Calculated properties

rev-vdW-DF2 gives surface-bound SiFCH$_3$ on silicon-terminated Mo$_5$Si$_3$(110) a shortest Si–Mo bond length between adsorbate and surface of 2.53 Å, a d(C–H) in the adsorbate of 1.10 Å, a d(C–Si) in the adsorbate of 1.88 Å and a d(Si–F) in the adsorbate of 1.64 Å. rev-vdW-DF2 gives SiH4 adsorbed on Mo(321) precovered with 1.8 acac per nm² (1.67 nm² cell, acac: acetylacetonate) (remark: an adsorbed state may be short-lived; it may split as it lands; the layer has a lower arrangement that the search missed) a shortest Si–Mo bond length between adsorbate and surface of 2.57 Å, a shortest H–Mo bond length between adsorbate and surface of 1.80 Å and a r$_{max}$(Si–H), adsorbate-internal bonds of 1.86 Å.